Within r2SCAN, pretulite (ScPO$_4$) is found to have an incompressibility of 171 GPa.